DFT results

Within ωB97X-D3(BJ), gaseous SnF2(OH)⁺ (singlet, cation of: difluoro(hydroxo)tin) is found to have a centre-to-ligand Sn–F distance of 1.842 Å, a R_Sn–O of 1.873 Å, a F–Sn–F angle of 115 deg, a narrowest F–Sn–O angle of 120 deg and a widest angle at tin between Sn–F and Sn–O bonds of 125 deg.
gaseous SnF4(thf) (thf: tetrahydrofuran) was studied in PBE0-D3(BJ), where its Sn-F bond length (central atom to ligand) equals 1.906 Å, its Sn-O bond length (central atom to ligand) equals 2.203 Å, its q_IAO of the central Sn equals 2.16 e and its q_Bader(Sn), central atom equals 2.75 e.
Within ωB97X-D3(BJ), gaseous SnF(OH)3 (name: fluorotrihydroxotin) is found to have a R_Sn–F of 1.911 Å, a centre-to-ligand Sn–O distance of 1.927 Å, a narrowest F–Sn–O angle of 104 deg, a widest angle at tin between Sn–F and Sn–O bonds of 110 deg, a smallest O–Sn–O bond angle of 107 deg and a maximum bond angle θ(O-Sn-O) of 113 deg.
Within ωB97X-D3(BJ), gaseous SnF3(OH) (name: trifluoro(hydroxo)tin) is found to have a centre-to-ligand Sn–F distance of 1.885 Å, a R_Sn–O of 1.917 Å, a smallest F–Sn–F bond angle of 106 deg, a maximum bond angle θ(F-Sn-F) of 109 deg, a narrowest F–Sn–O angle of 110 deg and a widest angle at tin between Sn–F and Sn–O bonds of 112 deg.